Computed values

Crystal; Theory; Remark; E_m of interstitial C along [310] [eV]
grain-boundary diffusion of C in the fcc Cu Σ5 (001) twist boundary; r²SCAN; this method missed its lab check; 0.70